{"compound": "ordered In0.25Al0.75P", "space_group": "P-43m", "system": "titanium interstitial, ordered phase of the alloy", "method": "DFT (r2SCAN)", "remark": "this charge state isn't settled", "closest titanium–phosphorus distance, charge state -1 [angstrom]": 2.54}